formula & symmetry & system & functional & remark & result \\
\hline
cubic indium nitride & - & -1% uniaxial strain along [110] & LDA & - & energy relative to the unstrained structure 0.771 meV per atom; σ (uniaxial, tension positive) -1.517 GPa \\
orthorhombic copper germanide & - & +1.5% biaxial strain in the (001) plane & PBEsol & doubtful & energy relative to the unstrained structure 2.890 meV per atom \\
zinc sulfide (ZnS) & R3m & +4.5% biaxial strain in the (0001) plane & PET-OMAD-S (machine-learned potential) & - & energy relative to the unstrained structure 34.88 meV per atom; avg. in-plane stress (+ = tension) 6.066 GPa \\
Ga5AlN6 & Cmmm & -2% biaxial strain in the (001) plane & MACE-MPA-0 (machine-learned potential) & - & energy relative to the unstrained structure 7.467 meV per atom; avg. in-plane stress (+ = tension) -6.616 GPa \\
Cd2Mg2SeTe3 & P3m1 & +3% shear strain between [1-100] and [11-20] & PET-OMAD-S (machine-learned potential) & - & energy relative to the unstrained structure 0.978 meV per atom; tangential stress 0.345 GPa \\
HfS4Sn & P-3m1 & +0.5% biaxial strain in the (0001) plane & vdW-DF-cx & - & energy relative to the unstrained structure 0.554 meV per atom; avg. in-plane stress (+ = tension) 0.798 GPa \\
silicon carbide (SiC) & Imm2 & +2.25% biaxial strain in the (010) plane, other dimensions held & Tersoff (force field) & doubtful: it relaxed to a cell whose proportions differ from the given one's by over 8% & energy relative to the unstrained structure 17.84 meV per atom; avg. in-plane stress (+ = tension) 11.73 GPa \\
laitakarite (Bi4Se3) & - & -4.5% uniaxial strain along [1-100], other dimensions held & r2SCAN+D3(BJ) & - & energy relative to the unstrained structure 16.19 meV per atom; σ (uniaxial, tension positive) -3.891 GPa \\